EAM (force field) gives Pt5 W1 [P6̄2m] a C44 of 25.48 GPa, a VRH Poisson's ratio of 0.412, a longitudinal sound speed in the polycrystalline material of 3.735 km/s, a polycrystalline transverse sound velocity of 1.441 km/s and an elastic Debye temperature θD of 194.4 K.
DFT-LDA predicts that Mg1 Sn2 [P6̄2m] (fixed MgIn₂ cell) (remark: doubtful) has a density of states within about 0.2 eV of the Fermi energy of 0.443 states/eV per atom.